Simulation summary

Crystal & Space group & Theory & Lowest optical phonon frequency at Γ (imaginary shown as negative) [cm⁻¹] \\
\hline
cubic HfPt2Sn & Fm-3m & DFT (LDA) & 41.26 \\